First-principles data

crystal & symmetry & functional & N(E$_{F}$) [per eV per atom] \\
\hline
YTi2 & Cmcm & r²SCAN & 0.74 \\